Relaxed structures from a DFT study of In on Ga's site at the Ga core of the 30° Shockley partial in GaP (F-43m)

They can include metastable forms and reference structures, such as a clean host or a free molecule. Learned potentials proposed many of the starting structures, and made any amorphous part.

The defect in the perfect supercell (Ga287InP288, charge +2), relaxed in r2SCAN:
576
Lattice="20.0321 -18.8864 0 20.0321 18.8864 0 0 0 15.4207" pbc="T T T"
P 20.033 -16.525 0
Ga 22.258 -15.742 0.001
P 15.581 -13.374 0
P 22.256 -13.379 0
Ga 17.806 -12.591 0
Ga 24.481 -12.596 0.001
P 11.129 -10.228 -0.001
P 17.805 -10.229 0
P 24.478 -10.234 0.001
Ga 13.354 -9.444 0
Ga 20.03 -9.445 0
Ga 26.703 -9.45 0.002
P 13.354 -7.082 -0.001
P 20.029 -7.083 -0.001
P 26.681 -7.086 0.012
Ga 8.904 -6.297 0
Ga 15.579 -6.297 0
Ga 22.253 -6.298 0.001
Ga 28.898 -6.298 0.018
P 8.904 -3.934 0
P 15.581 -3.935 -0.001
P 22.256 -3.935 -0.001
P 28.933 -3.933 0
P 35.616 -3.933 0
Ga 11.129 -3.15 0
Ga 17.806 -3.151 0
Ga 4.453 -3.15 0
Ga 24.481 -3.15 0
Ga 31.15 -3.114 0.018
P 4.452 -0.787 0
P 11.13 -0.788 0
P 17.808 -0.789 -0.001
P 24.483 -0.787 -0.001
P 31.155 -0.758 0.009
P 37.841 -0.785 0
Ga 0.001 -0.002 0.001
Ga 6.678 -0.003 0.001
Ga 13.355 -0.004 0
Ga 20.032 -0.003 0
Ga 26.708 -0.001 0
Ga 33.388 0.008 0.003
P 6.678 2.359 0
P 13.356 2.359 0
P 20.033 2.359 -0.001
P 26.709 2.362 -0.001
P 33.387 2.37 0
Ga 8.904 3.142 0.001
Ga 15.582 3.141 0
Ga 22.258 3.145 0
Ga 28.933 3.151 0.001
Ga 35.613 3.151 0.001
P 8.903 5.505 0
P 15.583 5.503 0
P 22.259 5.508 -0.001
P 28.934 5.513 -0.001
Ga 11.129 6.291 0.001
Ga 17.807 6.291 0
Ga 24.483 6.294 0
Ga 31.16 6.296 0
P 11.13 8.655 0
P 17.809 8.654 0
P 24.485 8.657 -0.001
Ga 13.369 9.407 0.023
Ga 20.034 9.441 0
Ga 26.709 9.443 0
P 20.037 11.803 0
P 26.712 11.805 -0.001
Ga 15.614 12.589 0.021
Ga 22.262 12.589 0
P 22.26 14.952 0
Ga 17.81 15.738 0.002
P 13.423 11.755 0.111
Ga 18.919 -15.74 1.928
P 18.918 -13.378 1.927
P 25.597 -13.379 1.927
Ga 14.467 -12.59 1.928
Ga 21.143 -12.594 1.929
P 14.467 -10.228 1.927
P 21.142 -10.232 1.928
P 27.822 -10.232 1.927
Ga 10.015 -9.444 1.928
Ga 16.692 -9.444 1.928
Ga 23.366 -9.447 1.929
P 10.017 -7.081 1.926
P 16.692 -7.082 1.927
P 23.357 -7.084 1.932
P 30.048 -7.083 1.927
Ga 12.241 -6.297 1.927
Ga 18.916 -6.298 1.928
Ga 25.577 -6.298 1.938
P 5.566 -3.934 1.927
P 12.242 -3.935 1.927
P 18.919 -3.936 1.927
P 25.593 -3.935 1.929
P 32.273 -3.933 1.927
Ga 14.467 -3.15 1.928
Ga 21.143 -3.15 1.928
Ga 7.791 -3.15 1.928
Ga 27.818 -3.148 1.929
Ga 34.5 -3.148 1.928
P 1.115 -0.786 1.928
P 7.791 -0.788 1.927
P 14.469 -0.788 1.927
P 21.145 -0.788 1.926
P 27.82 -0.785 1.929
P 34.5 -0.785 1.927
Ga 3.34 -0.002 1.928
Ga 10.016 -0.004 1.928
Ga 16.694 -0.005 1.927
Ga 23.37 -0.002 1.927
Ga 30.041 0.013 1.936
Ga 36.725 -0.001 1.928
P 3.34 2.361 1.927
P 10.017 2.358 1.928
P 16.695 2.357 1.927
P 23.371 2.36 1.926
P 30.045 2.373 1.93
P 36.725 2.362 1.927
Ga 5.565 3.145 1.928
Ga 12.242 3.142 1.928
Ga 18.92 3.144 1.927
Ga 25.596 3.147 1.928
Ga 32.273 3.151 1.929
P 12.244 5.504 1.928
P 18.921 5.506 1.927
P 25.597 5.509 1.926
P 32.273 5.513 1.927
Ga 7.79 6.292 1.928
Ga 14.475 6.273 1.937
Ga 21.146 6.293 1.927
Ga 27.821 6.296 1.928
P 14.481 8.629 1.944
P 21.148 8.655 1.927
P 27.823 8.658 1.927
Ga 10.015 9.44 1.929
Ga 16.7 9.436 1.931
Ga 23.372 9.442 1.928
P 16.721 11.8 1.942
P 23.375 11.804 1.927
Ga 18.939 12.589 1.936
Ga 25.599 12.59 1.927
P 18.924 14.952 1.928
Ga 21.148 15.738 1.929
Ga 32.276 -6.298 1.96
P 20.032 -16.526 3.855
Ga 22.258 -15.741 3.856
P 15.579 -13.377 3.855
P 22.258 -13.378 3.855
Ga 17.805 -12.593 3.856
Ga 24.483 -12.594 3.856
P 11.128 -10.228 3.855
P 17.804 -10.23 3.855
P 24.483 -10.231 3.855
Ga 13.353 -9.444 3.855
Ga 20.029 -9.446 3.856
Ga 26.708 -9.446 3.856
P 13.354 -7.082 3.854
P 20.026 -7.083 3.856
P 26.706 -7.083 3.855
Ga 8.905 -6.296 3.855
Ga 15.578 -6.298 3.855
Ga 22.249 -6.298 3.859
Ga 28.932 -6.298 3.855
P 8.905 -3.934 3.855
P 15.58 -3.935 3.854
P 22.255 -3.935 3.855
P 28.934 -3.935 3.855
P 35.614 -3.936 3.854
Ga 11.129 -3.15 3.855
Ga 17.805 -3.152 3.855
Ga 4.454 -3.149 3.856
Ga 24.48 -3.149 3.856
Ga 31.159 -3.147 3.857
P 4.453 -0.787 3.855
P 11.13 -0.788 3.855
P 17.808 -0.79 3.853
P 24.482 -0.786 3.855
P 31.159 -0.784 3.855
P 37.839 -0.787 3.854
Ga 0 -0.002 3.856
Ga 6.678 -0.002 3.856
Ga 13.355 -0.005 3.856
Ga 20.032 -0.004 3.855
Ga 26.706 0 3.856
Ga 33.386 0 3.855
P 6.679 2.36 3.855
P 13.357 2.357 3.855
P 20.033 2.359 3.854
P 26.708 2.363 3.855
P 33.386 2.363 3.855
Ga 8.904 3.144 3.856
Ga 15.584 3.135 3.858
Ga 22.258 3.145 3.855
Ga 35.611 3.147 3.855
Ga 28.931 3.152 3.858
P 8.905 5.507 3.855
P 15.588 5.494 3.861
P 22.259 5.508 3.854
P 28.933 5.514 3.855
Ga 11.13 6.291 3.856
Ga 17.81 6.289 3.857
Ga 24.484 6.294 3.855
Ga 31.159 6.296 3.856
P 11.13 8.654 3.855
P 17.813 8.651 3.857
P 24.486 8.656 3.854
Ga 13.357 9.435 3.858
Ga 20.037 9.439 3.857
Ga 26.71 9.443 3.855
P 13.36 11.799 3.872
P 20.046 11.802 3.86
P 26.713 11.805 3.854
Ga 15.586 12.588 3.857
Ga 22.268 12.59 3.858
P 22.262 14.952 3.855
Ga 17.808 15.736 3.856
Ga 18.919 -15.74 5.783
P 18.919 -13.378 5.782
P 25.597 -13.378 5.782
Ga 14.466 -12.592 5.783
Ga 21.144 -12.593 5.783
P 14.466 -10.23 5.782
P 21.143 -10.231 5.782
P 27.823 -10.231 5.782
Ga 10.015 -9.443 5.783
Ga 16.69 -9.445 5.783
Ga 23.369 -9.445 5.783
P 10.017 -7.081 5.782
P 16.689 -7.083 5.782
P 23.367 -7.083 5.782
P 30.047 -7.083 5.782
Ga 12.241 -6.297 5.783
Ga 18.913 -6.298 5.783
Ga 25.593 -6.297 5.783
Ga 32.273 -6.298 5.783
P 5.568 -3.934 5.782
P 12.242 -3.935 5.782
P 18.918 -3.936 5.782
P 25.595 -3.935 5.782
P 32.274 -3.934 5.782
Ga 14.467 -3.151 5.783
Ga 7.792 -3.149 5.783
Ga 21.142 -3.15 5.783
Ga 27.82 -3.149 5.783
Ga 34.5 -3.15 5.783
P 1.114 -0.787 5.782
P 7.792 -0.787 5.782
P 14.469 -0.789 5.782
P 21.144 -0.787 5.782
P 27.821 -0.786 5.782
P 34.499 -0.787 5.782
Ga 3.339 -0.002 5.783
Ga 10.017 -0.003 5.783
Ga 16.695 -0.01 5.783
Ga 23.368 -0.001 5.783
Ga 30.046 0.001 5.783
Ga 36.725 -0.002 5.783
P 3.34 2.361 5.782
P 10.018 2.36 5.782
P 16.698 2.351 5.782
P 23.37 2.361 5.782
P 30.046 2.364 5.782
P 36.725 2.361 5.782
Ga 5.565 3.146 5.783
Ga 12.243 3.143 5.783
Ga 18.921 3.142 5.783
Ga 25.594 3.147 5.783
Ga 32.272 3.148 5.783
P 12.244 5.506 5.782
P 18.924 5.504 5.782
P 25.596 5.51 5.782
P 32.273 5.51 5.782
Ga 7.791 6.293 5.783
Ga 14.471 6.286 5.783
Ga 21.148 6.291 5.783
Ga 27.82 6.298 5.783
P 14.473 8.649 5.782
P 21.151 8.653 5.782
P 27.822 8.66 5.782
Ga 10.016 9.441 5.783
Ga 16.697 9.438 5.783
Ga 23.375 9.441 5.783
P 16.701 11.802 5.782
P 23.381 11.803 5.782
Ga 18.926 12.588 5.783
Ga 25.603 12.591 5.783
P 18.922 14.951 5.782
Ga 21.147 15.737 5.783
P 20.032 -16.526 7.71
Ga 22.258 -15.741 7.71
P 15.58 -13.377 7.709
P 22.258 -13.378 7.71
Ga 17.805 -12.593 7.71
Ga 24.483 -12.593 7.711
P 11.128 -10.228 7.709
P 17.804 -10.23 7.709
P 24.483 -10.231 7.71
Ga 13.353 -9.444 7.71
Ga 20.029 -9.446 7.71
Ga 26.708 -9.446 7.71
P 13.354 -7.082 7.71
P 20.026 -7.083 7.708
P 26.706 -7.083 7.709
Ga 8.905 -6.296 7.711
Ga 15.578 -6.298 7.711
Ga 22.249 -6.298 7.707
Ga 28.932 -6.298 7.711
P 8.905 -3.934 7.71
P 15.58 -3.935 7.71
P 22.256 -3.935 7.709
P 28.934 -3.934 7.709
P 35.614 -3.936 7.709
Ga 11.129 -3.15 7.711
Ga 17.806 -3.152 7.711
Ga 4.454 -3.149 7.71
Ga 24.48 -3.149 7.71
Ga 31.159 -3.147 7.709
P 4.454 -0.786 7.71
P 11.13 -0.788 7.71
P 17.808 -0.791 7.711
P 24.482 -0.786 7.709
P 31.159 -0.784 7.708
P 37.839 -0.787 7.71
Ga 0 -0.002 7.71
Ga 6.678 -0.002 7.71
Ga 13.355 -0.005 7.711
Ga 20.032 -0.004 7.711
Ga 26.706 0 7.71
Ga 33.386 0 7.71
P 6.679 2.361 7.71
P 13.357 2.358 7.71
P 20.033 2.359 7.711
P 26.708 2.363 7.709
P 33.386 2.363 7.709
Ga 8.904 3.145 7.711
Ga 15.584 3.135 7.708
Ga 22.258 3.145 7.711
Ga 35.612 3.147 7.71
Ga 28.931 3.153 7.707
P 8.905 5.507 7.71
P 15.588 5.495 7.704
P 22.259 5.508 7.711
P 28.933 5.514 7.708
Ga 11.13 6.291 7.711
Ga 17.81 6.289 7.71
Ga 24.484 6.294 7.711
Ga 31.159 6.297 7.71
P 11.13 8.654 7.71
P 17.813 8.651 7.707
P 24.486 8.656 7.71
Ga 13.357 9.435 7.708
Ga 20.037 9.439 7.709
Ga 26.71 9.443 7.711
P 13.36 11.799 7.692
P 20.046 11.802 7.704
P 26.713 11.805 7.711
Ga 15.586 12.588 7.708
Ga 22.268 12.59 7.708
P 22.262 14.952 7.709
Ga 17.808 15.737 7.71
Ga 18.919 -15.74 9.638
P 18.918 -13.378 9.637
P 25.597 -13.379 9.637
Ga 14.467 -12.59 9.637
Ga 21.143 -12.594 9.638
P 14.467 -10.228 9.637
P 21.142 -10.232 9.636
P 27.822 -10.232 9.637
Ga 10.015 -9.443 9.638
Ga 16.692 -9.444 9.638
Ga 23.366 -9.447 9.637
P 10.017 -7.081 9.638
P 16.692 -7.082 9.637
P 23.357 -7.084 9.633
P 30.047 -7.082 9.638
Ga 12.242 -6.297 9.639
Ga 18.916 -6.298 9.638
Ga 25.577 -6.298 9.629
Ga 32.276 -6.298 9.605
P 5.566 -3.934 9.637
P 12.242 -3.935 9.638
P 18.919 -3.936 9.638
P 25.593 -3.935 9.636
P 32.273 -3.932 9.636
Ga 14.467 -3.15 9.638
Ga 21.143 -3.15 9.638
Ga 7.791 -3.15 9.638
Ga 27.818 -3.148 9.636
Ga 34.5 -3.148 9.638
P 1.115 -0.786 9.637
P 7.791 -0.788 9.637
P 14.469 -0.788 9.638
P 21.145 -0.788 9.638
P 27.82 -0.785 9.635
P 34.5 -0.785 9.637
Ga 3.34 -0.001 9.638
Ga 10.017 -0.004 9.638
Ga 16.694 -0.005 9.639
Ga 23.37 -0.002 9.638
Ga 30.041 0.014 9.629
Ga 36.726 -0.001 9.638
P 3.34 2.361 9.637
P 10.017 2.358 9.637
P 16.695 2.357 9.638
P 23.371 2.36 9.638
P 30.045 2.373 9.633
P 36.725 2.362 9.637
Ga 5.565 3.145 9.638
Ga 12.242 3.142 9.638
Ga 18.92 3.144 9.639
Ga 25.596 3.147 9.638
Ga 32.273 3.151 9.636
P 12.244 5.504 9.637
P 18.921 5.506 9.638
P 25.597 5.509 9.637
P 32.273 5.513 9.636
Ga 7.79 6.292 9.639
Ga 14.475 6.274 9.63
Ga 21.146 6.293 9.639
Ga 27.821 6.297 9.638
P 14.481 8.63 9.621
P 21.148 8.655 9.638
P 27.823 8.659 9.637
Ga 10.015 9.44 9.638
Ga 16.7 9.436 9.635
Ga 23.372 9.442 9.638
P 16.722 11.8 9.622
P 23.375 11.804 9.638
Ga 18.939 12.589 9.63
Ga 25.599 12.59 9.639
P 18.924 14.952 9.636
Ga 21.148 15.738 9.638
Ga 28.898 -6.298 11.549
Ga 31.15 -3.113 11.548
Ga 13.369 9.408 11.544
P 13.425 11.755 11.451
Ga 15.615 12.589 11.545
P 20.033 -16.525 11.564
Ga 22.258 -15.742 11.565
P 15.581 -13.374 11.564
P 22.256 -13.379 11.564
Ga 17.806 -12.591 11.565
Ga 24.481 -12.596 11.565
P 11.129 -10.228 11.565
P 17.805 -10.229 11.565
P 24.478 -10.234 11.564
Ga 13.354 -9.444 11.566
Ga 20.03 -9.445 11.566
Ga 26.703 -9.45 11.564
P 13.354 -7.081 11.565
P 20.029 -7.083 11.565
P 26.681 -7.086 11.552
Ga 8.904 -6.296 11.566
Ga 15.579 -6.297 11.566
Ga 22.253 -6.298 11.565
P 8.904 -3.934 11.565
P 15.581 -3.935 11.565
P 22.257 -3.936 11.565
P 28.933 -3.933 11.563
P 35.616 -3.933 11.564
Ga 11.129 -3.15 11.566
Ga 17.806 -3.151 11.566
Ga 4.453 -3.15 11.566
Ga 24.482 -3.15 11.566
P 4.452 -0.787 11.565
P 11.13 -0.788 11.565
P 17.808 -0.789 11.565
P 24.483 -0.787 11.565
P 31.154 -0.757 11.554
P 37.841 -0.785 11.564
Ga 0.001 -0.001 11.565
Ga 6.678 -0.003 11.566
Ga 13.355 -0.004 11.566
Ga 20.032 -0.003 11.566
Ga 26.708 0 11.565
Ga 33.388 0.008 11.563
P 6.678 2.359 11.565
P 13.356 2.359 11.565
P 20.033 2.359 11.565
P 26.709 2.362 11.565
P 33.387 2.37 11.563
Ga 8.904 3.143 11.565
Ga 15.582 3.141 11.567
Ga 22.258 3.145 11.566
Ga 28.933 3.152 11.565
Ga 35.613 3.151 11.565
P 8.903 5.505 11.565
P 15.583 5.503 11.565
P 22.259 5.508 11.565
P 28.934 5.513 11.565
Ga 11.129 6.292 11.566
Ga 17.807 6.291 11.566
Ga 24.483 6.294 11.566
Ga 31.16 6.296 11.565
P 11.13 8.655 11.565
P 17.81 8.654 11.565
P 24.485 8.657 11.565
Ga 20.035 9.441 11.566
Ga 26.709 9.443 11.566
P 20.038 11.804 11.565
P 26.712 11.805 11.565
Ga 22.262 12.589 11.566
P 22.26 14.952 11.565
Ga 17.81 15.738 11.564
Ga 18.923 -15.736 13.493
P 18.92 -13.374 13.492
P 25.587 -13.389 13.493
Ga 14.467 -12.59 13.493
Ga 21.145 -12.592 13.493
P 27.801 -10.256 13.493
P 14.467 -10.228 13.492
P 21.143 -10.23 13.492
Ga 10.016 -9.443 13.493
Ga 16.692 -9.444 13.493
Ga 23.368 -9.446 13.493
P 10.017 -7.081 13.492
P 16.692 -7.082 13.492
P 23.364 -7.083 13.492
P 29.912 -7.131 13.493
Ga 12.242 -6.297 13.493
Ga 18.916 -6.298 13.493
Ga 25.589 -6.298 13.493
In 32.271 -6.301 13.492
P 5.566 -3.934 13.493
P 12.242 -3.935 13.493
P 18.919 -3.936 13.492
P 25.595 -3.935 13.492
P 32.274 -3.794 13.492
Ga 14.467 -3.15 13.493
Ga 21.144 -3.15 13.493
Ga 7.791 -3.15 13.493
Ga 27.82 -3.148 13.493
Ga 34.52 -3.115 13.493
P 1.113 -0.788 13.493
P 7.791 -0.787 13.493
P 14.469 -0.788 13.493
P 21.145 -0.788 13.492
P 27.822 -0.785 13.492
P 34.512 -0.758 13.492
Ga 3.337 -0.005 13.493
Ga 10.017 -0.003 13.494
Ga 16.694 -0.005 13.493
Ga 23.37 -0.002 13.493
Ga 30.044 0.009 13.493
Ga 36.736 0.012 13.493
P 3.336 2.356 13.493
P 10.017 2.359 13.493
P 16.695 2.357 13.493
P 23.371 2.36 13.492
P 30.046 2.37 13.492
P 36.73 2.372 13.492
Ga 5.56 3.137 13.494
Ga 12.242 3.144 13.494
Ga 18.92 3.144 13.493
Ga 25.596 3.147 13.493
Ga 32.273 3.151 13.493
P 12.243 5.507 13.493
P 18.921 5.506 13.493
P 25.597 5.509 13.492
P 32.273 5.513 13.492
Ga 7.778 6.275 13.494
Ga 14.469 6.291 13.493
Ga 21.145 6.293 13.493
Ga 27.821 6.297 13.493
P 14.471 8.654 13.493
P 21.147 8.656 13.493
P 27.823 8.659 13.492
Ga 9.99 9.407 13.494
Ga 16.696 9.44 13.493
Ga 23.372 9.442 13.493
P 16.697 11.803 13.492
P 23.375 11.804 13.493
Ga 18.922 12.588 13.493
Ga 25.599 12.59 13.493
P 18.921 14.951 13.492
Ga 21.146 15.736 13.493
